Computed values

1. Si dangling bond (backed by two Ge and one Si) with Al in place of the Si near the interface of HfO2/SiO2 on Si0.75Ge0.25(001) strained to Si, Si0.75Ge0.25 side of interface 4, the lower (001) face of Si0.75Ge0.25 against SiO2, 0.6 Å in: DFT (r2SCAN) (remark: one site in one model; not checked against measurements) passivation reaction energy (negative if exothermic) exchanging atoms with fcc Al and Si (Fermi level at mid-gap of Si0.75Ge0.25) -0.10 eV